{"compound": "CoNi5", "space_group": "P2/m", "system": "(100)-plane biaxial strain: +1.5%", "method": "SOGGA11", "magnetic moment [μB/atom]": 0.8}
{"compound": "Al4InMn5", "space_group": "P4/mmm", "method": "GGA-PBEsol", "magnetic moment [μB/atom]": 1.1}
{"compound": "CoMn5", "space_group": "Cmmm", "method": "WC", "magnetic moment [μB/atom]": 0.0}
{"compound": "CrF6RbZn", "space_group": "P312", "method": "PBEsol+SOC", "magnetic moment [μB/atom]": 0.3}
{"compound": "Fe2PtNi9", "space_group": "P4/mmm", "method": "LDA (VWN)", "magnetic moment [μB/atom]": 0.9}
{"compound": "Al8Fe4La", "space_group": "I4/mmm", "system": "at p = 5 GPa", "method": "WC", "magnetic moment [μB/atom]": 0.4}
{"compound": "CoN2Ti2", "space_group": "I4/mmm", "system": "using the Hf2CoN2 cell parameters", "method": "HSE", "remark": "doubtful", "magnetic moment [μB/atom]": 0.2}
{"compound": "Heusler AlCo2Nb", "space_group": "Fm-3m", "method": "vdW-DF-cx", "magnetic moment [μB/atom]": 0.5, "experimental value": "saturation moment per atom 0.338 μB (at 4.2 or 5 K)"}
{"compound": "BiFeO3", "space_group": "P4mm", "system": "-1.2% uniaxial strain along [110]", "method": "HSE", "magnetic moment [μB/atom]": 0.0, "experimental value": "BiFeO3 (perovskite): saturation moment per atom 0.01 μB (in a saturating field, 5 K, weak ferromagnetism of canted antiferromagnet, epitaxial film, SQUID magnetometry)"}
{"compound": "Mn5CoIn6", "space_group": "Immm", "method": "r²SCAN", "magnetic moment [μB/atom]": 1.5}
{"compound": "Co2GePtSi", "space_group": "Amm2", "system": "at p = 4 GPa", "method": "r²SCAN", "magnetic moment [μB/atom]": 0.0}
{"compound": "FeTa2W", "space_group": "P4/mmm", "system": "ferromagnetic (100) sheets with alternating magnetization", "method": "GGA-PBEsol", "magnetic moment [μB/atom]": 0.0}